Computed values

compound & space group & case & theory & remark & result \\
\hline
Fe$_3$Ir & - & (100)-oriented film, ~8 Å thick ({0001} of the parent hexagonal lattice), outermost Fe replaced by Mn & HISS & doubtful & electron work function 4.58 eV \\
CaMgLa$_2$ (110) surface & P4/mmm, no. 123 & film thickness 11.3 Å & WC & - & DOS within ~0.2 eV of E$_F$ 1.217 states/eV per atom \\
Zr$_3$VS$_8$ & R$\bar{3}$m, no. 166 & - & PBEsol+SOC & - & DOS within ~0.4 eV of E$_F$ 0.342 states/eV per atom; largest single-site spin moment (m$_{max}$) 0.990 μ_B; largest orbital moment magnitude on any atom 0.025 μ_B \\
Mo$_3$Si$_4$Ge$_2$ & C2, no. 5 & - & DFT-r2SCAN & - & strong-absorption edge at α = 10 × 10⁴ cm⁻¹ 1.175 eV; reflectivity at 589 nm 53.44 %; refractive index n (λ = 589 nm) 4.956; 589 nm extinction coefficient 2.665; refractive index n (λ = 193 nm) 2.403; 193 nm extinction coefficient 3.652 \\
TiVFeCo (110) surface & F$\bar{4}$3m, no. 216 & film thickness 6.1 Å & BEEF-vdW & - & net magnetic moment μ 0.07 μB per atom \\
Zn2SeTe & Cm & - & DFT-HSE06 & - & mean atomic volume 26.0 Å³ per atom \\
W$_2$S$_2$SeTe & Cm, no. 8 & - & GLLB-SC & - & hole effective mass (harmonic mean over directions) 1.027 m_e \\
BaMg$_2$O$_3$ (100) surface & Immm, no. 71 & film thickness 8.9 Å & rigid-ion Morse (force field) & - & surface formation energy 1.32 J m-2 \\
CrFe3Sb4 & P-3m1 & Bi substituting for Sb (next to 3 Cr and 3 Fe), 1 in 16 & WC & doubtful: it includes the strain energy of another functional's geometry & substitution energy 0.52 eV \\
L12 Cu$_3$Zn (111) surface & - & film thickness 6.3 Å & MVS & doubtful: the k-mesh, or the interpolation on it, may be too coarse & DOS within ~0.2 eV of E$_F$ 0.372 states/eV per atom \\
CdGa$_4$O$_7$ & C2/c, no. 15 & - & GW (G0W0 from HSE06) & - & calculated widest band gap in the vicinity of the Fermi level 4.489 eV; calculated highest occupied to lowest unoccupied eigenvalue gap 4.489 eV \\
W$_2$Mo$_3$AlN$_6$ & P3m1, no. 156 & W$_\text{Al}^{×}$, supercell size: 48 atoms & DFT-r2SCAN & - & DOS within ~0.4 eV of E$_F$ 0.522 states/eV per atom \\